Calculated properties

Formula  Space group  Theory  Formation energy per atom [eV per atom]
TaTi3P4  C2  r²SCAN  -1.07
ScRhCoIn  F-43m  r2SCAN+rVV10  -0.54